Computed values

compound  space group  case  method  remark  result
Sc4AuZnGa2  R-3m  neutral Sc-on-Au antisite, 32-atom cell  DFT-r2SCAN  -  density of states within about 0.4 eV of the Fermi energy 0.793 states/eV per atom
NbIr  -  thin (101)-oriented layer, roughly 9 Å in thickness, outermost Nb sites occupied by Ta  HISS  -  density of states within about 0.2 eV of the Fermi energy 0.617 states/eV per atom
ZrRuCoGa  #216  (110) face, 4.3 Å thick  PET-OMat-S (machine-learned potential)  -  surface energy σ 1.67 J/m²
ScGeTe  #129  (100) face, 17.2 Å thick  PET-OMat-S (machine-learned potential)  -  surface energy σ 0.86 J/m²
WTe2  P-6m2  sheet, 2 layers  r2SCAN+rVV10  doubtful  hole eff. mass (directional harmonic avg.) 0.390 m_e
Al5As3Sb2  Cm  Bi substituting for Sb (site 1 of 2), 1 in 6  GW (G0W0@r2SCAN)  -  calculated width of the largest electronic gap close to EF 1.543 eV; calculated HOMO-LUMO gap 1.543 eV
Ag3TeSeS2F  #8  -  DFT-r2SCAN  -  conduction-band effective mass 0.54 m_e
NpB12  #225  (001) face, 11.1 Å thick  DFT-HSE06  -  total magnetic moment per atom 0.29 μB per atom
Cs2IBr3  #8  -  DFT-PBEsol  doubtful: the cell and its end members may not have kept one structure  enthalpy of mixing ΔH_mix from the C2/m end members CsBr2 and CsI2 -29.69 meV per atom
FeAl5  #51  (001) face, 6.9 Å thick  DFT (LDA)  -  density of states within about 0.2 eV of the Fermi energy 0.550 states/eV per atom
delta-GaSe  #186  Cd atom occupying a Ga lattice site (site 2 of 4), with 12.5% cadmium  r2SCAN+rVV10  doubtful  total magnetization of the cell 0.156 Bohr magnetons; maximum spin magnetic moment on a single atom 0.101 Bohr magnetons
KLiZnTe2  #12  (110) face, 8.3 Å thick  DFT-HSE06  -  IP 5.08 eV
hexagonal ZrO  -  (10-11) face, 7.8 Å thick  DFT-HSE06  doubtful: it includes the strain energy of another functional's geometry  surface energy σ 1.65 J/m²
TaRh2  #65  -  PET-OMat-S (machine-learned potential)  -  ΔEf -0.59 eV/atom
SrHfP2  R3m  (11-20) surface, 11.5 Å film  r2SCAN+SOC  -  IP 3.43 eV
K3Na3Bi2  P3m1  (11-20) surface, 8.4 Å film  HSEsol  -  conduction band minimum below the vacuum level 2.59 eV